Computed values

BiCuS2 (Pnma) was studied in r2SCAN+rVV10, where its electron effective mass equals 0.59 mₑ.
HfOS (P213) was studied in r²SCAN, where its electron effective mass equals 1.26 mₑ.
Within r2SCAN+rVV10, TlCuI2 (I-4m2) is found to have an electron effective mass of 0.51 mₑ.
Li2HgO2 (I4/mmm) was studied in r2SCAN+rVV10, where its electron effective mass equals 1.02 mₑ.
Within r2SCAN+rVV10, Ca3Ga2As4 (C2/c) is found to have an electron effective mass of 0.47 mₑ.
CdIn2Se4 (R-3m) was studied in r²SCAN, where its electron effective mass equals 0.12 mₑ. Experimentally, CdIn2Se4 (phase not stated) has an electron mass of 0.15 m_e.
Within r2SCAN+D4, CuHgSI (Pmc21) is found to have an electron effective mass of 0.23 mₑ.
SrS3 (P-421m) was studied in r²SCAN, where its electron effective mass equals 0.72 mₑ.
Within r²SCAN, BaGaSbO (Pmn21) is found to have an electron effective mass of 0.30 mₑ.
Within r²SCAN, InSeCl (Pmmn) is found to have an electron effective mass of 0.47 mₑ.
CuAlGeSiAs4 (I-4) was studied in r²SCAN, where its electron effective mass equals 0.50 mₑ.
CsHgCl3 (I4/mcm) was studied in r2SCAN+rVV10, where its electron effective mass equals 0.63 mₑ.